- La5SiTe4 [I4/m]: r²SCAN+rVV10 resistivity times mean free path along worst axis 22.1 ×10⁻¹⁶ Ω m²